Calculated properties

Formula & Case & Functional & Remark & Result \\
\hline
(Y, F) co-doped rutile TiO$_2$ with 1 Y replacing Ti and 1 F replacing O in 16 formula units & single-domain Cm phase, lowest-energy configuration sampled, clamped at its stress-free lattice, 0 K, parent rutile axes ordered a ≤ b & r²SCAN+rVV10 with PBEsol's Born charges and ε∞ & this method missed its lab check; the rutile cell can't hold a distortion that may lower it; a very soft mode makes the permittivity uncertain along one axis; functionals disagree on how polar it is; the cell is polar, so this may be a frozen ferroelectric's response; undoped rutile TiO2 comes out much too soft & orientationally averaged static dielectric constant 560; static ε$_r$ (E ∥ a) 340; zero-frequency dielectric constant for E ∥ b 340; static permittivity parallel to the c axis 1010 \\
(100)-oriented TiO$_2$/SiO$_2$ superlattice in the rutile structure & cation planes per layer: 3/3, stress-free, SG P2/m, axes: ideal rutile, single domain, const. strain, T = 0 K & LDA & the same calculation in r2SCAN+rVV10 missed its lab check; undoped rutile TiO2 comes out much too soft & orientationally averaged static dielectric constant 43.7; cross-plane static dielectric constant κ 22.1; static ε$_r$ (E ∥ a) 22.1; zero-frequency dielectric constant for E ∥ b 29.5; static permittivity parallel to the c axis 79.3 \\